Calculated properties

| crystal | symmetry | functional | harmonic mean of the directional hole effective masses [m_e] | ΔH_mix relative to BaZrO3 (I4/mcm) and CaZrO3 (I4/mcm) [meV per atom] |
|---|---|---|---|---|
| tetragonal BaCaZr2O6 | I-42m | DFT (PBEsol) | 1.276 | 11.43 |